Compound & Case & Theory & Remark & E$_{elec}$(S = 1/2) − E$_{elec}$(S = 3/2) [eV] \\
\hline
gaseous TiCp & name: (cyclopentadienyl)titanium & PBE0-D3(BJ)//ωB97X-D3(BJ) & the doublet is spin-contaminated, so the true gap may differ much; a ground state's spin is unsure & 0.26 \\
gaseous CoI⁺ & quartet, cation of: cobalt monoiodide & PBE0-D3(BJ)//ωB97X-D3(BJ) & the doublet is spin-contaminated, so the true gap may differ much; an electronic state is unsure & 0.66 \\
gaseous MoCp(NO)⁻ & quartet, anion of: (cyclopentadienyl)(nitrosyl)molybdenum & ωB97M-V//ωB97X-D3(BJ) & the doublet is spin-contaminated, so the true gap may differ much & 0.47 \\
gaseous Ti(OH) & name: hydroxotitanium & B2GP-PLYP-D3(BJ)//ωB97X-D3(BJ) & the doublet is spin-contaminated, so the true gap may differ much; a ground state's spin is unsure & 0.15 \\
gaseous Fe(CO)⁻ & quartet, anion of: carbonyliron & B2GP-PLYP-D3(BJ)//ωB97X-D3(BJ) & the doublet is spin-contaminated, so the true gap may differ much & 0.61 \\
gaseous WSF & name: fluorosulfidotungsten & B2GP-PLYP-D3(BJ)//ωB97X-D3(BJ) & the doublet is spin-contaminated, so the true gap may differ much & 0.43 \\
gaseous FeBr2(CO)2⁻ & quartet, anion of: dibromodicarbonyliron & PBE0-D3(BJ)//ωB97X-D3(BJ) & - & 0.42 \\
gaseous Rh(O2CH)⁻ & quartet, anion of: (formato)rhodium & r²SCAN-D4//ωB97X-D3(BJ) & the doublet is spin-contaminated, so the true gap may differ much; a ground state's spin is unsure & 0.10 \\